Calculated properties

Compound & Symmetry & System & Method & Remark & Result \\
\hline
SrLaAu3 & Cmcm & (001) surface, 4.6 Å film & HSEsol & - & density of states N(E) averaged over approximately EF ± 0.2 eV 0.516 states/eV per atom \\
Ni7Ti6(10-11) surface & R-3m & 8.1 Å film & r²SCAN & - & density of states N(E) averaged over approximately EF ± 0.2 eV 1.082 states/eV per atom; spin polarisation near the Fermi level 11.07 %; largest atomic spin magnetic moment 0.938 μB \\
Pt2Co(0 0 1) surface & Cmcm & 5.7 Å film & LDA & - & density of states N(E) averaged over approximately EF ± 0.2 eV 1.465 states/eV per atom; spin polarisation near the Fermi level -38.81 %; largest atomic spin magnetic moment 1.945 μB \\
VTa3Hf2C6(1 0 0) surface & C2/m & 14.1 Å film & r²SCAN & - & density of states N(E) averaged over approximately EF ± 0.2 eV 0.352 states/eV per atom \\
Pd2LaSb2(1 0 0) surface & P4/nmm & 4.6 Å film & r²SCAN & - & density of states N(E) averaged over approximately EF ± 0.2 eV 0.515 states/eV per atom \\
Ir5W4Ta(1 1 0) surface & P4/mmm & 7.8 Å film & r²SCAN & - & density of states N(E) averaged over approximately EF ± 0.2 eV 0.880 states/eV per atom \\
AlZnCuPd(1 1 0) surface & F-43m & 4.2 Å film & BEEF-vdW & doubtful: the k-mesh, or the interpolation on it, may be too coarse & density of states N(E) averaged over approximately EF ± 0.2 eV 0.550 states/eV per atom \\
Ru4NbTi3(1 1 0) surface & P4/mmm & 6.5 Å film & r²SCAN & - & density of states N(E) averaged over approximately EF ± 0.2 eV 0.714 states/eV per atom \\
RuSc6Ge2(10-10) surface & P-62m & 12.5 Å film & N12 & - & density of states N(E) averaged over approximately EF ± 0.2 eV 0.955 states/eV per atom \\
Mo3TaS4Se4 & Pm & 2D form, 2 layers & LDA & - & density of states N(E) averaged over approximately EF ± 0.2 eV 0.328 states/eV per atom \\
AlAg5La6 & - & film, in (010) orientation,, about 8 Å thick ({110} on the underlying cubic axes), with Zn for the outermost Ag & LDA & doubtful & density of states N(E) averaged over approximately EF ± 0.2 eV 1.069 states/eV per atom \\
AgRuTi4(1 1 0) surface & P4/mmm & 4.2 Å film & r2SCAN+D3(BJ)-ATM & - & density of states N(E) averaged over approximately EF ± 0.2 eV 1.342 states/eV per atom \\
Al5Se8 & F-43m & (001) surface, 10.4 Å film & LDA & - & density of states N(E) averaged over approximately EF ± 0.2 eV 0.283 states/eV per atom \\
InTi2N(11-20) surface & R3m & 4.6 Å film & r²SCAN & - & density of states N(E) averaged over approximately EF ± 0.2 eV 0.448 states/eV per atom \\
ZnAgHf & - & film, in (100) orientation,, about 8 Å thick (on the ordered crystal's own axes) & PBEsol & - & density of states N(E) averaged over approximately EF ± 0.2 eV 0.839 states/eV per atom \\
Zn2Sc(10-10) surface & P6_3/mmc & 4.5 Å film & r²SCAN & - & density of states N(E) averaged over approximately EF ± 0.2 eV 0.889 states/eV per atom \\
Sn3Ru2Ti3(10-10) surface & P-62m & 12.6 Å film & PBEsol & - & density of states N(E) averaged over approximately EF ± 0.2 eV 0.658 states/eV per atom \\
Ga4Sc3Ge2 & P-62m & - & HSE06 & - & density of states N(E) averaged over approximately EF ± 0.2 eV 0.325 states/eV per atom \\
PtGdSi & - & film, in (110) orientation,, about 7 Å thick, with Pd for the outermost Pt & HSE06 & - & density of states N(E) averaged over approximately EF ± 0.2 eV 0.399 states/eV per atom; spin polarisation near the Fermi level 23.41 %; largest atomic spin magnetic moment 7.148 μB \\
Heusler InNi2Zr & Fm-3m & - & r²SCAN & - & density of states N(E) averaged over approximately EF ± 0.2 eV 0.773 states/eV per atom; mean Fermi velocity ⟨vF⟩ 3.519 10⁵ m/s \\
AlRu4Ti3 & - & film, in (100) orientation,, about 9 Å thick ({110} on the underlying cubic axes), with Ag for the outermost Al & PBEsol & doubtful & density of states N(E) averaged over approximately EF ± 0.2 eV 0.834 states/eV per atom \\
Au2YMg(1 1 0) surface & P4/mmm & 9.6 Å film & HSE12s & doubtful & density of states N(E) averaged over approximately EF ± 0.2 eV 0.452 states/eV per atom \\
Al4Pt2Ru(10-11) surface & R-3m & 10.8 Å film & HSE12s+SOC & - & density of states N(E) averaged over approximately EF ± 0.2 eV 0.322 states/eV per atom \\
Mn3Fe2Co & Cmm2 & (010) surface, 7.9 Å film & r²SCAN & - & density of states N(E) averaged over approximately EF ± 0.2 eV 0.623 states/eV per atom; spin polarisation near the Fermi level -50.03 %; largest atomic spin magnetic moment 4.091 μB \\
La3Pt3P2 & - & (001) film, about 8 Å thick (on the ordered crystal's own axes) & PBEsol & - & density of states N(E) averaged over approximately EF ± 0.2 eV 0.657 states/eV per atom \\
Cu3Au-type Ni3Mn(3 1 1) surface & - & 4.2 Å film & HISS & - & density of states N(E) averaged over approximately EF ± 0.2 eV 0.197 states/eV per atom; spin polarisation near the Fermi level -3.53 %; largest atomic spin magnetic moment 4.248 μB \\
Sc5Si2Te2 & - & film, in (001) orientation,, about 11 Å thick (on the ordered crystal's own axes), with Ga for the outermost Sc & r²SCAN & - & density of states N(E) averaged over approximately EF ± 0.2 eV 0.695 states/eV per atom \\
AuRuNb(1 0 0) surface & Cmcm & 7.6 Å film & HSE06 & - & density of states N(E) averaged over approximately EF ± 0.2 eV 0.661 states/eV per atom \\
In4Pd2YLa(0 1 0) surface & Amm2 & 9.1 Å film & PBEsol & doubtful & density of states N(E) averaged over approximately EF ± 0.2 eV 0.545 states/eV per atom \\
SnTaS4 & C2/m & 2D form, 2 layers & rev-vdW-DF2 & - & density of states N(E) averaged over approximately EF ± 0.2 eV 0.399 states/eV per atom \\
germanium phosphide & R-3m & - & r2SCAN+D3(BJ) & - & density of states N(E) averaged over approximately EF ± 0.2 eV 0.033 states/eV per atom \\
Co3Si & Pmmn & - & WC & - & density of states N(E) averaged over approximately EF ± 0.2 eV 1.108 states/eV per atom; spin polarisation near the Fermi level -45.03 %; largest atomic spin magnetic moment 1.077 μB \\